Q: What does a collision-limit estimate on ωB97M-V//PBE0-D3(BJ) with Lindemann falloff give for the gas-phase reaction cyclo[C(CH(CH3)2)CH2CH2C(CH3)CHCH] → cyclo[C(CH(CH3)2)CHCH2C(CH3)CHCH] + H (remark: not checked against measurements)?
A: The log10 of an upper bound on the rate constant in s⁻¹ (300 °C, in 100 Pa of N2) is -12.0.

Q: What does a collision-limit estimate on r²SCAN-D4//PBE0-D3(BJ) with Lindemann falloff give for the gas-phase reaction HfCpCl3 → HfCl3 + Cp (remark: not checked against measurements)?
A: The log10 of an upper bound on the rate constant in s⁻¹ (300 °C, in 100 Pa of N2) is -16.7.

Task: estimate the a collision-limit estimate on r²SCAN-D4//PBE0-D3(BJ) with Lindemann falloff result for the gas-phase reaction SiH3F → SiH2F + H (remark: not checked against measurements).
Answer: log10 of an upper bound on the rate constant in s⁻¹ (300 °C, in 100 Pa of N2) -20.1

Q: What does a collision-limit estimate on r²SCAN-D4//PBE0-D3(BJ) with Lindemann falloff give for the gas-phase reaction NbBr5 → NbBr4 + Br (remark: not checked against measurements)?
A: The log10 of an upper bound on the rate constant in s⁻¹ (300 °C, in 100 Pa of N2) is -4.1.

Task: estimate the a collision-limit estimate on PBE0-D3(BJ) with Lindemann falloff result for the gas-phase reaction MoO3 → MoO2 + O (remark: not checked against measurements).
Answer: log10 of an upper bound on the rate constant in s⁻¹ (300 °C, in 100 Pa of N2) -37.0

Q: What does a collision-limit estimate on CCSD(T)//PBE0-D3(BJ) with Lindemann falloff give for the gas-phase reaction BH2N(CH3)2 → BH2N(CH2)(CH3) + H (remark: not checked against measurements)?
A: The log10 of an upper bound on the rate constant in s⁻¹ (300 °C, in 100 Pa of N2) is -18.5.

Task: estimate the a collision-limit estimate on ωB97M(2)//PBE0-D3(BJ) with Lindemann falloff result for the gas-phase reaction Co(acac)3 → Co(acac)2 + acac (acac: acetylacetonate) (remark: not checked against measurements; the products need a change of spin).
Answer: log10 of an upper bound on the rate constant in s⁻¹ (300 °C, in 100 Pa of N2) 0.1

Q: What does a collision-limit estimate on ωB97M(2)//PBE0-D3(BJ) with Lindemann falloff give for the gas-phase reaction RuCl2(CO)3 → RuCl2(CO)2 + CO (remark: not checked against measurements)?
A: The log10 of an upper bound on the rate constant in s⁻¹ (300 °C, in 100 Pa of N2) is 3.8.

Q: What does a collision-limit estimate on ωB97M-V//PBE0-D3(BJ) with Lindemann falloff give for the gas-phase reaction Al(C2H5)2F → Al(C2H5)(CH2)F + CH3 (remark: not checked against measurements)?
A: The log10 of an upper bound on the rate constant in s⁻¹ (300 °C, in 100 Pa of N2) is -12.7.

Task: estimate the a collision-limit estimate on ωB97M-V//PBE0-D3(BJ) with Lindemann falloff result for the gas-phase reaction Al(CH3CH(CH2)CH3)2(MeCp) → Al(CH3CH(CH2)CH3)2 + MeCp (remark: not checked against measurements).
Answer: log10 of an upper bound on the rate constant in s⁻¹ (300 °C, in 100 Pa of N2) -11.2

Task: estimate the a collision-limit estimate on PBE0-D3(BJ) with Lindemann falloff result for the gas-phase reaction CH3C(CH3)NH → CH3CNH + CH3 (remark: not checked against measurements).
Answer: log10 of an upper bound on the rate constant in s⁻¹ (300 °C, in 100 Pa of N2) -14.2

Q: What does a collision-limit estimate on ωB97M(2)//PBE0-D3(BJ) with Lindemann falloff give for the gas-phase reaction Co(acac)2 → Co(CH3C(O)CHCO)(acac) + CH3 (acac: acetylacetonate) (remark: not checked against measurements; a ground state's spin is unsure)?
A: The log10 of an upper bound on the rate constant in s⁻¹ (300 °C, in 100 Pa of N2) is -12.2.

Q: What does a collision-limit estimate on ωB97M-V//PBE0-D3(BJ) with Lindemann falloff give for the gas-phase reaction CH3NHCN → CH3NCN + H (remark: not checked against measurements)?
A: The log10 of an upper bound on the rate constant in s⁻¹ (300 °C, in 100 Pa of N2) is -18.2.

Q: What does a collision-limit estimate on ωB97M-V//PBE0-D3(BJ) with Lindemann falloff give for the gas-phase reaction AlH2(CH3O) → AlH(CH3O) + H (remark: not checked against measurements)?
A: The log10 of an upper bound on the rate constant in s⁻¹ (300 °C, in 100 Pa of N2) is -16.1.

Q: What does a collision-limit estimate on ωB97M-V//PBE0-D3(BJ) with Lindemann falloff give for the gas-phase reaction Ru(cymene)(chd) → Ru(cymene) + chd (chd: 1,3-cyclohexadiene, cymene: p-cymene) (remark: not checked against measurements; unsure, as CCSD(T) disagrees; the products need a change of spin)?
A: The log10 of an upper bound on the rate constant in s⁻¹ (300 °C, in 100 Pa of N2) is -9.9.

Task: estimate the a collision-limit estimate on PBE0-D3(BJ) with Lindemann falloff result for the gas-phase reaction BH2N(C(CH3)(NCH(CH3)2))(CH(CH3)2) → BH2N(C(CH3)(NCH(CH3)2))(CHCH3) + CH3 (remark: not checked against measurements).
Answer: log10 of an upper bound on the rate constant in s⁻¹ (300 °C, in 100 Pa of N2) -8.9